First-principles data

HSE06 predicts that aluminum-site arsenic in melt-quenched amorphous Zr2Al2O7 (site-averaged) (remark: this method missed its lab check; a learned potential made the glass; only 3 of 6 sites gave a value) has an Et − EV, vertical transition +2 → +1 of 4.98 eV and an E_CBM − ε_vert(+2→+1) of 0.40 eV.
HSE06 predicts that an oxygen interstitial in melt-quenched amorphous Al2HfO5 (site-averaged) (remark: this method missed its lab check; a learned potential made the glass; only 2 of 6 sites gave a value) has an Et − EV, vertical transition -2 → -1 of 0.46 eV and an E_CBM − ε_vert(-2→-1) of 5.25 eV.